Calculated properties

homogeneous gas reaction SiHCl3 + H → SiHCl2 + HCl (abstraction by H) / transition-state theory with Eckart tunneling on ωB97M-V//ωB97X-D3(BJ) / log10 of the rate constant in cm³ molecule⁻¹ s⁻¹ (100 °C, high-pressure limit): -21.8 / log10 of the rate constant in cm³ molecule⁻¹ s⁻¹ (200 °C, high-pressure limit): -19.4 / log10 of the rate constant in cm³ molecule⁻¹ s⁻¹ (300 °C, high-pressure limit): -17.8 / log10 of the rate constant in cm³ molecule⁻¹ s⁻¹ (400 °C, high-pressure limit): -16.7
gaseous Ni(OH)2⁺, quartet, cation of: dihydroxonickel / ωB97X-D3(BJ) / zero-point energy: 0.661 eV / lowest harmonic wavenumber: 106 cm-1 / highest harmonic wavenumber: 3784 cm-1
intermediate in the aqueous cleavage of the Si-O bond of Si(OH)3-OSiH3 (a cluster model of SiO2) by water, no further explicit waters, etchant at 1 mol/L, associative path; at this point: adduct / B3LYP-D4/C-PCM / Si-O distance (bond to the leaving group): 1.718 Å
bixbyite Y2O3, N-on-O substitution (N(O)), charge 0, spin 1/2, about C1 symmetry, nucleus: O with 4 Y at 2.26 to 2.33 Å, 3.04 Å from the atom with the most spin / r²SCAN on HSE06 geometries (remark: in a test radical the isotropic part was over 25% off the all-electron value) / isotropic ¹⁷O hyperfine coupling a: -10.7 MHz / axial ¹⁷O hyperfine coupling b (A∥ = a + 2b): -5.61 MHz
amorphous TiO2 with 4.1 OH/nm², reaction O-H* + Hf(NMe2)4 → O-Hf(NMe2)3* + HNMe2 (Hf(NMe2)4 = tetrakis(dimethylamido)hafnium) at a full inhibitor layer of aniline (bound by aniline + OH* → C6H6N* + H2O; 2.7 per nm²), less one molecule per cell,, 1.46 nm² cell, gas at 10 Pa / transition-state theory on optB88-vdW//r²SCAN+rVV10 (remark: not checked against measurements; one patch of a glass that a learned potential made; the separated products may be too high; with estimated vibrations) / Arrhenius activation energy of desorption of the gaseous product (250 °C): 1.11 eV / log10 of the rate constant of desorption of the gaseous product in s⁻¹ (250 °C): 7.3
isolated O⁰–Mo⁰ atom pair, lowest electronic state found / scalar-relativistic r²SCAN / energy of the next electron configuration found above the lowest (1.3 Å apart): 0.02 eV / energy of the next electron configuration found above the lowest (1.4 Å apart): 0.04 eV / energy of the next electron configuration found above the lowest (1.5 Å apart): 0.07 eV
solution equilibrium [Fe(H2O)6]^3+ + C5HF6O2^- <=> [Fe(C5HF6O2)(H2O)4]^2+ + 2 H2O with water as the solvent, ligand, in any protonation state: hexafluoroacetylacetonate / LC-ωPBE-D3(BJ)/SMD//B3LYP-D4 with no outer waters (remark: the same calculation in ωB97M-V/SMD missed its lab check; the method's mean absolute error on like measurements is 8.8 log units) / log10 of the binding constant at 25 °C: 12.9
amorphous In-Ga-Zn oxide (In:Ga:Zn = 2:1:1), Ga atom (bonded to 4 O; 3.82 Å from the defect) at interstitial H (charge +1; as a hydroxyl; nearest metals Ga at 2.4 Å, In at 2.7 Å, In at 2.8 Å, Ga at 2.9 Å and Zn at 3.0 Å) / r2SCAN (remark: not checked against measurements; a learned potential made the glass; without the cell's charged background, about 0.2 eV higher per unit of positive charge; with the core hole its sign may differ) / initial-state Ga 1s binding-energy shift (relative to its element's mean in the defect-free film): 0.04 eV / initial-state Ga 1s binding-energy shift (relative to the same atom without the defect): 0.04 eV